Computed values

Formula  Symmetry  Case  Functional  Remark  Result
Ni3B  Pnma  phosphorus interstitial (P_i)  r²SCAN  with one B atom pushed out of its site  volume that one added P atom takes up 14.1 Å³
(102) BaPdTl surface  Pbcm  -  r²SCAN  -  surface energy 0.54 J/m²
Nb5In2  C2/m  -  r²SCAN  -  elongation of the equilibrium shape 1.01; flatness of the equilibrium shape 1.04; share of the equilibrium shape on its main form of face 32 %; mean surface energy of the equilibrium shape 1.90 J/m²; formation energy of a 5 nm particle 0.255 eV per atom; sphericity of the equilibrium shape 0.94
Ag2HgSnTe3S  Cm  -  HSE06+D3  -  energy of formation -0.17 eV per atom